First-principles data

Formula	Space group	Method	Result
AlNbO4	No. 109	r2SCAN meta-GGA	average on-site force constant of Al 258 N/m; average on-site force constant of Nb 467 N/m; average on-site force constant of O 244 N/m
HfO12Sr4Zr3	No. 2	r2SCAN meta-GGA	average on-site force constant of Sr 106 N/m; average on-site force constant of Hf 368 N/m; average on-site force constant of Zr 357 N/m; average on-site force constant of O 170 N/m
LaO2Rb	No. 166	r2SCAN meta-GGA	average on-site force constant of Rb 40 N/m; average on-site force constant of La 186 N/m; average on-site force constant of O 87 N/m
Al3LaPd2	No. 191	r2SCAN meta-GGA	average on-site force constant of La 106 N/m; average on-site force constant of Pd 79 N/m; average on-site force constant of Al 101 N/m
Br12MnTb7	No. 148	r²SCAN+rVV10	average on-site force constant of Tb 123 N/m; average on-site force constant of Mn 139 N/m; average on-site force constant of Br 57 N/m
Mo3Se6Te2W	No. 156	r²SCAN+rVV10	average on-site force constant of W 348 N/m; average on-site force constant of Mo 320 N/m; average on-site force constant of Te 182 N/m; average on-site force constant of Se 186 N/m
β-BiI	-	r²SCAN+rVV10	average on-site force constant of Bi 90 N/m; average on-site force constant of I 45 N/m
Ba3GdInS6	No. 167	r²SCAN+rVV10	average on-site force constant of Ba 69 N/m; average on-site force constant of Gd 136 N/m; average on-site force constant of In 129 N/m; average on-site force constant of S 89 N/m
Sr2ZnN2	I4/mmm	r2SCAN meta-GGA	average on-site force constant of Sr 101 N/m; average on-site force constant of Zn 230 N/m; average on-site force constant of N 156 N/m
Ba2CrS3	No. 62	r²SCAN+rVV10	average on-site force constant of Ba 72 N/m; average on-site force constant of Cr 117 N/m; average on-site force constant of S 78 N/m
Mg(HSeO3)2·4H2O	No. 15	r²SCAN+rVV10	average on-site force constant of Mg 181 N/m; average on-site force constant of H 243 N/m; average on-site force constant of Se 573 N/m; average on-site force constant of O 398 N/m
MnSc2Se4	No. 227	r2SCAN meta-GGA	average on-site force constant of Mn 93 N/m; average on-site force constant of Sc 115 N/m; average on-site force constant of Se 106 N/m
HNdO	No. 129	r2SCAN meta-GGA	average on-site force constant of Nd 199 N/m; average on-site force constant of O 145 N/m; average on-site force constant of H 51 N/m
SnVO4	Cmmm	r²SCAN+U	average on-site force constant of Sn 416 N/m; average on-site force constant of V 319 N/m; average on-site force constant of O 231 N/m
Zr2Ge	P-62m	r2SCAN meta-GGA	average on-site force constant of Zr 159 N/m; average on-site force constant of Ge 146 N/m
RhSSb	No. 29	r2SCAN meta-GGA	average on-site force constant of Rh 232 N/m; average on-site force constant of Sb 216 N/m; average on-site force constant of S 168 N/m
Cu2GeHgSe2Te2	No. 5	r²SCAN+rVV10	average on-site force constant of Cu 68 N/m; average on-site force constant of Hg 64 N/m; average on-site force constant of Ge 164 N/m; average on-site force constant of Te 127 N/m; average on-site force constant of Se 126 N/m
perovskite LaO3Ti	No. 62	r²SCAN+U	average on-site force constant of La 167 N/m; average on-site force constant of Ti 290 N/m; average on-site force constant of O 150 N/m
GdScBr6	C2	r²SCAN+rVV10	average on-site force constant of Gd 141 N/m; average on-site force constant of Sc 136 N/m; average on-site force constant of Br 67 N/m
Cu2MgSiTe4	No. 121	r²SCAN+rVV10	average on-site force constant of Cu 69 N/m; average on-site force constant of Mg 78 N/m; average on-site force constant of Si 174 N/m; average on-site force constant of Te 128 N/m
Sr4TeS3	R-3m	r²SCAN+rVV10	average on-site force constant of Sr 80 N/m; average on-site force constant of Te 85 N/m; average on-site force constant of S 74 N/m
I2O5	No. 14	r²SCAN+rVV10	average on-site force constant of I 524 N/m; average on-site force constant of O 201 N/m
AgCuHgSnTe4	I-4	r²SCAN+rVV10	average on-site force constant of Ag 55 N/m; average on-site force constant of Cu 71 N/m; average on-site force constant of Hg 57 N/m; average on-site force constant of Sn 137 N/m; average on-site force constant of Te 110 N/m
BaPRbS4	No. 62	r²SCAN+rVV10	average on-site force constant of Rb 22 N/m; average on-site force constant of Ba 74 N/m; average on-site force constant of P 383 N/m; average on-site force constant of S 137 N/m
CsAlH4	Pnma	r2SCAN meta-GGA	average on-site force constant of Cs 24 N/m; average on-site force constant of Al 277 N/m; average on-site force constant of H 75 N/m
Al2LiPd	No. 225	r2SCAN meta-GGA	average on-site force constant of Li 71 N/m; average on-site force constant of Pd 111 N/m; average on-site force constant of Al 111 N/m
S2Sn	No. 166	r²SCAN+rVV10	average on-site force constant of Sn 181 N/m; average on-site force constant of S 126 N/m
AlCaFO4Sr2	No. 69	r2SCAN meta-GGA	average on-site force constant of Sr 134 N/m; average on-site force constant of Ca 123 N/m; average on-site force constant of Al 464 N/m; average on-site force constant of O 185 N/m; average on-site force constant of F 85 N/m
CsKYb2P2	P4mm	r²SCAN+rVV10	average on-site force constant of Cs 28 N/m; average on-site force constant of K 16 N/m; average on-site force constant of Yb 92 N/m; average on-site force constant of P 78 N/m
Zn5Se4S	R3m	r2SCAN meta-GGA	average on-site force constant of Zn 101 N/m; average on-site force constant of Se 146 N/m; average on-site force constant of S 133 N/m
Sc3As2	Pnma	r2SCAN meta-GGA	average on-site force constant of Sc 113 N/m; average on-site force constant of As 133 N/m
double perovskite Ba2O6SbY	-	r2SCAN meta-GGA	average on-site force constant of Ba 89 N/m; average on-site force constant of Y 270 N/m; average on-site force constant of Sb 588 N/m; average on-site force constant of O 176 N/m